{"formula": "Cu(dmap)2 adsorbed on Al-terminated θ-CuAl2(001) precovered with 1.1 dmap per nm²", "case": "1.83 nm² cell, dmap: 1-dimethylamino-2-propoxide", "xc": "rev-vdW-DF2", "remark": "the surface itself rearranges", "d(Cu_ads–Al_surf), shortest [Å]": 2.31, "d(O_ads–Al_surf), shortest [Å]": 1.84, "d(N_ads–Al_surf), shortest [Å]": 2.27, "longest C–C bond in the adsorbed species [Å]": 1.54, "longest intra-adsorbate Cu-O bond length [Å]": 2.21, "d_C–O of the adsorbed species [Å]": 1.41}